PtS2 (P-3m1), sheet, 4 layers by PBEsol => valence band maximum below the vacuum level 5.11 eV
ZnGeN2 (P21/c), (010) surface, 6.4 Å film by HSE06@PBE => valence band maximum below the vacuum level 6.76 eV
hexagonal CdS(101̄0) slab (P6₃mc), film thickness 7.3 Å by WC => valence band maximum below the vacuum level 5.97 eV; vs measured: CdS (phase not stated): ionisation energy 7.26 eV (photothreshold)
2H-WTe2 (P63/mmc), sheet, 3 layers by rVV10 => valence band maximum below the vacuum level 4.77 eV
monoclinic MoW₂S₃Se₃ (Cm), isolated sheet, 2-layer slab by PBE+D3(BJ) (remark: doubtful) => valence band maximum below the vacuum level 4.81 eV
rhombohedral In₂PAs(112̄0) slab (R3m), film thickness 6.4 Å by PW91 => valence band maximum below the vacuum level 5.11 eV
MoSTe, isolated sheet by HSE06@PBE (remark: doubtful) => valence band maximum below the vacuum level 4.59 eV
rock-salt RbCl(001) slab (Fm3̄m), film thickness 13.1 Å by PBE+D3(BJ) => valence band maximum below the vacuum level 6.03 eV
monoclinic Al₂GaInN₄(010) slab (Cm), film thickness 8.1 Å by PBEsol => valence band maximum below the vacuum level 5.53 eV
ZrO2 (Pca21), (100) surface, 10.6 Å film by PBE => valence band maximum below the vacuum level 7.08 eV
LiNbO3-type MgSiO₃(112̄0) slab, film thickness 9.8 Å by PBEsol => valence band maximum below the vacuum level 6.44 eV
Li2TaSbO6 (R-3), (11-20) surface, 5.2 Å film by r2SCAN => valence band maximum below the vacuum level 6.93 eV
InGaSe2 (P63mc), sheet, 4 layers by optB88-vdW (remark: doubtful) => valence band maximum below the vacuum level 5.85 eV
w-BN(101̄0) slab (P6₃mc), film thickness 11.0 Å by PBE => valence band maximum below the vacuum level 6.42 eV
ZnSe, slab cut parallel to the (110) plane, slab thickness of about 8 Å by revPBE => valence band maximum below the vacuum level 5.59 eV
rosiaite-type CaSb₂O₆(112̄0) slab, film thickness 10.6 Å by r2SCAN => valence band maximum below the vacuum level 7.49 eV
beta-V₂Mn₂O₇(110) slab (C2/m), film thickness 15.3 Å by PBE => valence band maximum below the vacuum level 5.43 eV; vs measured: V2Mn2O7 (phase not stated): ionisation energy 5.5 eV (n-type film, UPS)
Nb₂O₅, isolated sheet by r2SCAN => valence band maximum below the vacuum level 9.68 eV
rhombohedral BiSbSTe₂ (R3m), isolated sheet, 2-layer slab by PBEsol+D3(BJ) (remark: doubtful) => valence band maximum below the vacuum level 4.90 eV
orthorhombic ZnCdO₂(010) slab (Pmc2₁), film thickness 6.0 Å by PBEsol => valence band maximum below the vacuum level 6.10 eV
monoclinic B₃AlP₂As₂(010) slab (Cm), film thickness 6.8 Å by HSE06+D3(BJ) => valence band maximum below the vacuum level 5.60 eV
2H-SiC(101̄0) slab (P6₃mc), 8.0-Å-thick slab passivated with hydrogen by PBEsol => valence band maximum below the vacuum level 4.97 eV
As2Sb2S3Te3 (C2/m), (010) surface, 4.0 Å film by PBE => valence band maximum below the vacuum level 5.30 eV
β-Si₃N₄(0001) slab (P6₃/m), film thickness 4.4 Å by RPBE => valence band maximum below the vacuum level 5.58 eV